{"compound": "Rh-Al compound RhAl", "space_group": "Pm3̄m, no. 221", "system": "vacancy-assisted titanium migration, on the Rh sublattice, in a pair with one Rh vacancy", "method": "PBEsol on r2SCAN geometries", "remark": "not checked against measurements; an upper bound; activation energies built on it missed their lab check", "3D migration barrier [eV]": 3.64, "maximum saddle-point energy of the dopant-moving jumps, with the lowest dopant–vacancy pair as zero [eV]": 2.34}
{"compound": "the transition state in the aqueous cleavage of the Si-H bond of SiH2(CH3)-H (a cluster model of hydrogen-rich SiC or SiCO) by HF", "system": "3 further explicit waters, etchant at 1 mol/L, direct path with no adduct; at this point: Si-F forms, Si-H breaks and 4 H transfers", "method": "ωB97M-V/SMD//B3LYP-D4", "WBI(Si–H_leaving)": 0.64, "intrinsic atomic orbital partial charge on the central silicon atom [e]": 0.96, "IAO atomic charge on the departing H atom [e]": -0.32, "Wiberg bond index (WBI) for the incipient Si–F bond": 0.33}
{"compound": "gas-phase reaction Mo(MeCp)(CO)(NO) + SiH3NHSiH3 → MoH(N(SiH3)2)(MeCp)(CO)(NO)", "system": "second reactant: a molecular model of an imide bridge; surface modeled: silicon nitride", "method": "ωB97X-D3(BJ)", "Hirshfeld atomic charge on molybdenum in reactant 1 [e]": 0.43, "length of the hydrogen–nitrogen bond that reacts in the second reactant [Å]": 1.01, "Mayer's bond order for the reacting hydrogen-nitrogen bond in the second-listed reactant": 0.91}
{"compound": "amorphous-phase Ga₂O₃", "system": "Ga atom (bonded to 4 O; 1.75 Å from the defect) at an O vacancy (charge +2; the missing O was bonded to 3 Ga; nearest metals Ga at 1.8 Å, Ga at 2.1 Å, Ga at 2.4 Å, Ga at 2.8 Å and Ga at 3.3 Å)", "method": "r²SCAN", "remark": "not checked against measurements; a learned potential made the glass; the structure isn't a minimum in HSE06; includes a lasting rearrangement of the glass; without the cell's charged background, about 0.2 eV higher per unit of positive charge; with the core hole its sign may differ", "initial-state contribution to the Ga 1s binding energy shift from the average over Ga atoms in the defect-free film [eV]": 0.17, "Ga 1s binding energy shift in the initial-state approximation, relative to the same atom without the defect [eV]": 0.27}
{"compound": "the reaction AlH(CH3)2* → Al(CH3)2* + H* on Al/Ni-terminated NiAl(110) precovered with 1.2 iPr-amd per nm²", "system": "1.64 nm² cell, iPr-amd: N,N'-diisopropylacetamidinate", "method": "rev-vdW-DF2", "remark": "this method missed its lab check on clean surfaces' barriers; the clean surface's cell may differ in width", "transition-state destabilization relative to the clean surface, both energies referenced to the gas (positive = less stable) [eV]": 0.06}
{"compound": "α-cristobalite SiO2(101) with 4.9 single silanols per nm²", "system": "adsorbed product of the step O-AlEt2* + O3 → O-AlEt(OOOEt)* (earlier: AlEt3 monomer binds at O-H and loses Et as C2H6), coverage 0.61 per nm²", "method": "r2SCAN on r2SCAN+rVV10 geometries", "remark": "the product may have lower forms", "ΔVL on adsorption with respect to the adsorbate-free substrate [eV]": 0.17}
{"compound": "the aqueous cleavage of the Si-O bond of Si(CH3)(OH)2-OSiH3 (a cluster model of a low-k organosilicate) by water", "system": "6 further explicit waters, in pure water, associative path", "method": "ωB97M-V/C-PCM//B3LYP-D4", "remark": "this method missed its lab check; the change with temperature is unreliable", "common logarithm of the transition-state theory (TST) rate per bond per second in pure water at 80 °C": -4.4, "common logarithm of the transition-state theory (TST) rate per bond per second in pure water at 160 °C": -3.3}
{"compound": "Hf-doped Σ5 (210)[001] symmetric tilt grain boundary of bcc Mo", "system": "solute at its minimum-energy site, area per solute 0.89 nm²", "method": "r²SCAN", "nearest Mo neighbour distance from the Hf solute [Å]": 2.82, "Bader charge on the Hf solute atom [e]": 1.31, "Hf solute Voronoi volume [Å3]": 19.0}
{"compound": "reaction CH₃C(O)OOH + SiF₃(Ge(SiH₃)₃) → CH₃COOH + SiF₃(OGe(SiH₃)₃) in aqueous solution", "system": "1 molar in pure water, molecules treated as undissociated, explicit solvent omitted", "method": "LC-ωPBE-D3(BJ)/SMD//B3LYP-D4", "remark": "checked against only a few measurements", "free-energy change ΔG from reactants to products at 25 °C [kJ mol⁻¹]": -438.6}
{"compound": "Ce-substituted wurtzite ZnO (cation-site fraction 2.08%) with compensating cation vacancies (cation-site fraction 2.08%)", "system": "zero stress, one Zn₄₆CeO₄₈ special quasirandom structure (SQS), single-domain", "method": "HSE", "remark": "not checked against measurements", "elastic stiffness C11 [GPa]": 196, "elastic stiffness C12 [GPa]": 109, "elastic stiffness C13 [GPa]": 96, "elastic stiffness C33 [GPa]": 212, "elastic stiffness C44 [GPa]": 40}
{"compound": "a-InGaZnO (In:Ga:Zn = 2:1:2)", "system": "O atom (of those within 4 Å) whose 1s level changes most at an O vacancy (charge 0)", "method": "r2SCAN ΔSCF", "remark": "not checked against measurements; a learned potential made the glass; some sites may ionize in a larger cell; some sites include a lasting rearrangement of the glass", "ΔBE(O 1s) vs. the defect-free film's O mean, avg. of the 3 sites bonded to 1 In + 2 Ga [eV]": 0.05}
{"compound": "chlorinated α-Al₂O₃(0001) (5.1 terminal Cl/nm², 5.1 bridging OH/nm²)", "system": "surface O atom (bonded to 3 Al, and to Al of the adsorbate; 2.7 Å below the adsorbate-free surface's top heavy atom) beside the adsorbed product of the step O-H* + AlMe2(OiPr) → O-AlMe(OiPr)* + CH4, adsorption density 0.73 nm⁻²", "method": "PBEsol ΔSCF on r2SCAN+rVV10 geometries", "remark": "its lab check passed, but had no case like this; the product may have lower forms", "O 1s BE (vs. E_vac of the adsorbate-free surface, one-point calibration to experiment) [eV]": 538.13, "O 1s relative binding energy (substrate line set to zero) [eV]": 0.08}
{"compound": "dissociation of adsorbed Rh(cod)(Cp) into adsorbed Rh(cyclo[CCH₂CH₂CHCHCH₂CH₂CH])(Cp) and adsorbed H on Rh(100)", "system": "cod: 1,5-cyclooctadiene", "method": "harmonic transition-state theory on optB88-vdW//rev-vdW-DF2", "remark": "the same calculation in rev-vdW-DF2 missed its lab check on barriers; an adsorbate's ring lies on the surface, and has nearly left its metal; only an estimate, as no saddle converged", "log10 of the reverse reaction rate per site in s⁻¹ at unit coverages and 300 °C": -9.5}
{"compound": "(1̄11) crystal plane of beta-phase ZrF₄, as a surface", "system": "ligand transfer F* + B(CH3)3 → CH3* + BF(CH3)2, which hands CH3 to a top Zr atom (originally bonded to 6 F), surface area of 1.80 nm² per cell", "method": "HSE06-D3(BJ)//r2SCAN+rVV10", "remark": "not checked against measurements", "initial-state adsorption energy E_ads (negative values indicate binding) [eV]": -0.36, "ΔE_rxn (separated reactants → separated products) [eV]": 0.83, "energy change from the separated reactants to the products as adsorbed, desorption not included [eV]": 0.45, "desorption energy of the gaseous reaction product [eV]": 0.38}
{"compound": "Ge-I", "system": "pair made of a substitutional tin atom and an interstitial hydrogen atom, at the measured lattice, charge 0, spin 1/2, about C3v symmetry, nucleus: Ge with 1 H at 1.64 Å, 3 Ge at 2.45 Å and 1 Sn at 2.84 Å, 2.84 Å from the atom with the most spin", "method": "HSE", "remark": "this charge is never the stable one; sensitive to the k-mesh", "net unpaired spin inside the atomic Voronoi polyhedron [electrons]": 0.029, "l = 0 projected spin population in the atom's PAW sphere [electrons]": -0.004, "spin-up minus spin-down p occupation in the atom's PAW sphere [electrons]": -0.028, "d contribution to the site's PAW-sphere spin magnetisation [electrons]": 0.030}
{"compound": "gaseous SnH2(C2H4)", "system": "name: (ethylene)dihydridotin", "method": "binary-encounter-Bethe (BEB) theory on G0W0 levels//ωB97X-D3(BJ)", "remark": "not checked against measurements", "peak position of the electron-impact ionization cross section [eV]": 57}
{"compound": "single Ag adatom on Ag(111) at +1.5% biaxial strain", "method": "GGA-PBEsol", "remark": "the same calculation in r2SCAN+rVV10 missed its lab check on metal adatoms", "Eb of the adatom relative to the free atom (negative = bound) [eV]": -2.326}
{"compound": "vitreous GeS₂", "system": "reaction Ge-S + HCl → Ge-Cl + H-S of one molecule with one Ge-S bond, unreacted host alone, at one 2.15 Å bond selected for a low saddle-point energy, between the attacked Ge (bonded to 3 S) and the leaving S (bonded to 2 Ge, bond angle 105°)", "method": "r2SCAN+rVV10", "remark": "a learned potential made the glass", "Bader charge on the attacked Ge atom [e]": 1.31, "Bader charge on the leaving S atom [e]": -0.62}
{"compound": "Ru", "space_group": "P6₃/mmc, no. 194", "system": "pure shear stress on the (112̄0) plane in the [0001] direction", "method": "r²SCAN", "length of the most stretched Ru–Ru bond at 0% shear strain [Å]": 2.641, "length of the most stretched Ru–Ru bond at 1.4% shear strain [Å]": 2.657, "length of the most stretched Ru–Ru bond at 3.5% shear strain [Å]": 2.682, "length of the most stretched Ru–Ru bond at 7% shear strain [Å]": 2.727, "length of the most stretched Ru–Ru bond at 10.5% shear strain [Å]": 2.778}
{"compound": "SiH₂I₂ on IrSi(011) (axes b < a < c), Si termination, precovered with 19.1 Ir per nm²", "system": "in-plane cell area 1.57 nm²", "method": "optB88-vdW//rev-vdW-DF2", "remark": "the same calculation in rev-vdW-DF2 missed its lab check on clean surfaces; it may split as it lands", "adsorption energy E_ads (negative = bound) [eV]": -1.60}
{"compound": "Sb₂Te₃", "system": "recoil event initiated on the tellurium sublattice, Bi2Te3-type, 6 Sb nearest neighbours, 140 atoms, 0 K, lattice fixed at r2SCAN+rVV10, PKA launched about 3° off [101̄0], 36° away from a bonded neighbour, passing 1.9 Å from the Sb atom lying 2.6 Å ahead, one run with an 10.9 eV PKA", "method": "r2SCAN molecular dynamics", "E_kin of the PKA at 82.1 fs [eV]": 2.01, "E_kin of the PKA at 118.16 fs [eV]": 0.35, "E_kin of the PKA at 178.16 fs [eV]": 0.19, "E_kin of the PKA at 260.66 fs [eV]": 0.70, "E_kin of the PKA at 395.59 fs [eV]": 1.44, "E_kin of the PKA at 590.59 fs [eV]": 0.16}
{"compound": "substitutional N on an O site with added H near the amorphous Al₂O₃/amorphous InGa₃Zn₂O₈ interface", "system": "z = 6.3 Å into amorphous InGa₃Zn₂O₈, with z = 0 at interface 1", "method": "r²SCAN", "remark": "one site in one model; one charge is only metastable; the passivant doesn't stay bonded at the defect; includes a wider rearrangement of the stack; an unsure charge correction; the same calculation in HSE06 missed its lab check", "defect level (+4/+3) above EV of a-InGa₃Zn₂O₈ [eV]": 3.41}
{"compound": "(111) crystal plane of beta-phase PbF₂, as a surface", "system": "reaction Pb(NMe2)2* → Pb vacancy + Pb(NMe2)2(g) at a top Pb atom (originally bonded to 7 F), surface area of 1.35 nm² per cell", "method": "RPBE//r2SCAN+rVV10", "remark": "not checked against measurements; may include a rearrangement of the surface; the vacancy's form may be peculiar to r2SCAN+rVV10", "etch product desorption energy [eV]": 0.50}
{"compound": "amorphous In-Ga-Zn oxide (In:Ga:Zn = 2:3:1)", "system": "O atom (bonded to 2 In and 1 Ga; 3.70 Å from the defect) at an O vacancy holding one H (charge +1; as H on metal; the missing O was bonded to 2 In and 2 Ga; nearest metals Ga at 1.9 Å, Ga at 2.4 Å, In at 2.4 Å, In at 2.8 Å and In at 3.4 Å)", "method": "LAK on r2SCAN geometries", "remark": "such values missed their lab check; a learned potential made the glass", "¹⁷O QCC (C_Q) [MHz]": 6.21}